Calculated properties

Q: What does DFT (PBEsol) give for SrTlO₆Cl (P312) (remark: without LO-TO splitting)?
A: The highest phonon wavenumber at q = 0 (without LO–TO splitting) is 647 cm-1.